[PBEsol] monoclinic TaVO5 (space group P2_1/m, no. 11), (010) surface, 3.7 Å thick film: mean distance to the nearest neighbour = 1.760 Å, distance between the film's outermost nuclei = 2.199 Å, shortest distance between two atoms = 1.618 Å
[PBEsol] trigonal CrMo3C2N2 (space group P-3m1, no. 164), (11-20) surface, 5.7 Å thick film (remark: doubtful): mean distance to the nearest neighbour = 1.996 Å, distance between the film's outermost nuclei = 4.098 Å, shortest distance between two atoms = 1.876 Å
[LDA] AlYO3 (space group P3m1), (11-20) surface, 6.6 Å film: mean distance to the nearest neighbour = 1.871 Å, distance between the film's outermost nuclei = 5.423 Å, shortest distance between two atoms = 1.767 Å
[PBE] cubic TiNiSi (space group F-43m, no. 216), (110) surface, 3.9 Å thick film: mean distance to the nearest neighbour = 2.286 Å, distance between the film's outermost nuclei = 1.965 Å, shortest distance between two atoms = 2.236 Å
[PBE] cubic ReSTe (space group F-43m, no. 216), (001) surface, 15.3 Å thick film: mean distance to the nearest neighbour = 2.485 Å, distance between the film's outermost nuclei = 13.42 Å, shortest distance between two atoms = 2.282 Å
[r2SCAN] SnPtSeS3, sheet: mean distance to the nearest neighbour = 2.443 Å, height between the outermost atoms = 2.809 Å, lattice constant a = 3.649 Å, lattice constant b = 6.304 Å, mean distance from Se to its 3 nearest neighbours = 2.561 Å, mean distance from S to its 3 nearest neighbours = 2.499 Å
[PBEsol] tetragonal NaLiGa2Te4 (space group I-4, no. 82), (100) surface, 6.8 Å thick film: mean distance to the nearest neighbour = 2.625 Å, distance between the film's outermost nuclei = 6.449 Å, shortest distance between two atoms = 2.522 Å
[PBEsol] chalcopyrite AgAlSe2, (110) surface, 8.4 Å thick film: mean distance to the nearest neighbour = 2.413 Å, distance between the film's outermost nuclei = 7.360 Å, shortest distance between two atoms = 2.303 Å